Calculated properties

With DFT-r2SCAN, we obtain for an In atom (bonded to 5 O at 2.07 to 2.21 Å) in low-density a-InGaZnO$_4$ model with ρ = 5.24 g·cm⁻³ (defect-free, quenched sample 2) (remark: such values missed their lab check, which had only other elements; a learned potential made the glass) a ¹¹⁵In C_Q of -101 MHz and an asymmetry η$_Q$ of the quadrupole coupling tensor of 0.34.